## In3Ga2As5 (Cm), -1% biaxial strain in the (100) plane
MACE-MPA-0+D3(BJ) (machine-learned potential) results
atomic volume: 26.1 Å³ per atom

## PbZr3O4F6 (Fm-3m)
GGA-PBEsol results
calculated bandgap: 2.76 eV

## tetragonal SnHfSr₂O₆ (P4/mmm), at 7.5 GPa
GGA-PBEsol results
me*: 0.33 mₑ

## orthorhombic Ge₂CO₆ (C222)
LDA results
calculated minimum direct band gap: 3.901 eV

## trigonal ordered In₀.₂₅Ga₀.₇₅N (P3m1)
GFN1-xTB (tight binding) results
atomic volume: 13.9 Å³ per atom

## tetragonal Ni₂FeMn (P4/mmm), -3% biaxial strain in the (001) plane, other dimensions held
GGA-PBEsol results
average DOS within approximately ±0.4 eV of the Fermi level: 1.028 states/eV per atom
largest local spin magnetic moment μ_spin: 2.475 Bohr magnetons
direction-averaged in-plane stress σip (positive for tension): -14.86 GPa

## hexagonal ordered Pt₂Ge₀.₅Si₀.₅ (P6̄m2)
r²SCAN results
average DOS within approximately ±0.2 eV of the Fermi level: 0.422 states/eV per atom

## rhombohedral Cd₂PCl (R3m), +1.6% biaxial strain in the (0001) plane
vdW-DF-cx results
strain-induced change in total energy: 4.280 meV/atom
direction-averaged in-plane stress σip (positive for tension): 1.522 GPa